{"compound": "monoclinic Mo₂N₃", "space_group": "Cm", "method": "DFT-r2SCAN", "volume per atom [Å³ per atom]": 10.8}